amorphous In-Ga-Zn oxide (In:Ga:Zn = 2:1:3), H atom (neighbours Zn at 1.67 Å (which has 3 O), Ga at 1.81 Å (4 O); nearest O at 2.37 and 2.53 Å) at interstitial H (charge -1; as H on metal; nearest metals Zn at 1.7 Å, Ga at 1.8 Å, In at 2.6 Å, Ga at 3.0 Å and Zn at 3.0 Å) by HSE06 on r2SCAN geometries (remark: such values missed their lab check, which had only other elements; a learned potential made the glass; usually not the lowest form at this charge) → ²H QCC (C_Q) 0.074 MHz, asymmetry parameter of the nuclear quadrupole interaction 0.05
non-crystalline In–Ga–Zn oxide with [In]:[Ga]:[Zn] = 5:1:6, H atom (neighbours Zn at 1.71 Å (which has 3 O), In at 1.83 Å (4 O); nearest O at 2.51 and 2.52 Å) at an O vacancy holding one H (charge -1; as H on metal; the missing O was bonded to 2 In and 2 Zn; nearest metals Zn at 1.8 Å, In at 1.9 Å, In at 1.9 Å, Zn at 2.5 Å and Zn at 3.1 Å) by HSE06 on r2SCAN geometries (remark: such values missed their lab check, which had only other elements; a learned potential made the glass; the structure isn't a minimum in HSE06; metals trap two of the electrons, and in HSE06 such forms are almost never as stable as charge +1) → ²H QCC (C_Q) 0.049 MHz, asymmetry parameter of the nuclear quadrupole interaction 0.75
amorphous oxide of In and Ga in the atomic ratio 2:1, H atom (neighbours In at 1.96 Å (which has 6 O), In at 2.00 Å (5 O); nearest O at 2.65 and 2.67 Å) at interstitial H (charge -1; as H on metal; nearest metals In at 2.0 Å, In at 2.0 Å, Ga at 3.0 Å, Ga at 3.2 Å and In at 3.5 Å) by LAK on r2SCAN geometries (remark: such values missed their lab check, which had only other elements; a learned potential made the glass; usually not the lowest form at this charge; includes a lasting rearrangement of the glass) → ²H QCC (C_Q) 0.036 MHz, asymmetry parameter of the nuclear quadrupole interaction 0.54
amorphous oxide of Ga and Zn in the atomic ratio 1:1, H atom (neighbours Zn at 1.60 Å (which has 3 O), Zn at 1.82 Å (4 O); nearest O at 2.43 and 2.67 Å) at interstitial H (charge -1; as H on metal; nearest metals Zn at 1.6 Å, Zn at 1.8 Å, Ga at 2.9 Å, Zn at 3.2 Å and Zn at 3.3 Å) by HSE06 on r2SCAN geometries (remark: such values missed their lab check, which had only other elements; a learned potential made the glass; usually not the lowest form at this charge) → ²H QCC (C_Q) 0.048 MHz, asymmetry parameter of the nuclear quadrupole interaction 0.72
amorphous oxide of Ga and Zn in the atomic ratio 5:1, H atom (of a hydroxyl; nearest O at 0.993 and 1.68 Å; its O has Ga at 1.92 Å (which has 4 O), Ga at 1.95 Å (5 O)) at interstitial H (charge +1; as a hydroxyl; nearest metals Ga at 2.3 Å, Ga at 2.4 Å, Ga at 2.7 Å, Ga at 2.9 Å and Ga at 3.0 Å) by LAK on r2SCAN geometries (remark: such values missed their lab check, which had only other elements; a learned potential made the glass) → ²H QCC (C_Q) 0.207 MHz, asymmetry parameter of the nuclear quadrupole interaction 0.11